When an O vacancy near the interface of amorphous HfO2 on amorphous InGaZnO4 (5.2 Å into the amorphous InGaZnO4 from interface 2, at a site bonded to 1 Ga + 2 In, Fermi level at the VBM of amorphous InGaZnO4, against O2 molecules) is calculated with HISS (remark: one site in one model; includes a wider rearrangement of the stack; not converged with the cell's size; not checked against measurements), the formation energy (charge +1) is 1.39 eV.
We ran r2SCAN+rVV10 on a bilayer of WSSe (Se-W-S from the bottom) on WSSe (S-W-Se from the bottom) with its upper layer shifted 5/12 of the cell's long diagonal from AbA AcA stacking (sites lettered from the bottom, anions in capitals, AbA BaB is at 1/3) (remark: not checked against measurements) and found that its energy relative to AbA BaB stacking is 10.64 meV per unit cell and its interlayer spacing between the facing atomic planes is 3.362 Å.